DFT results

We ran r²SCAN-L on chromium gallium germanide (Cr<sub>6</sub>GaGe) in Pm-3 (ε<sub>biax</sub> = +1.2% in the (001) plane) and found that its density of states within about 0.2 eV of the Fermi level is 0.795 states/eV per atom.

We ran PBEsol on hafnium zirconium chromium nitride (Hf<sub>3</sub>Zr<sub>2</sub>CrN<sub>6</sub>) in P2/m and found that its lattice constant a is 5.444 Å, its lattice constant b is 3.158 Å, its lattice constant c is 7.705 Å, its density is 10.71 g/cm³, its mean distance to the nearest neighbour is 2.188 Å and its β of the conventional cell is 90.26 °.

We ran HSE12s+SOC on TiNb<sub>3</sub>C<sub>2</sub>P<sub>2</sub> in P3m1 and found that its volume is 13 Å³ per atom.

We ran HISS on titanium niobium molybdenum selenide (Ti<sub>2</sub>NbMoSe<sub>8</sub>) in Cm (ε<sub>biax</sub> = +1.5% in the (100) plane) and found that its net magnetic moment is 0.1 μB per atom.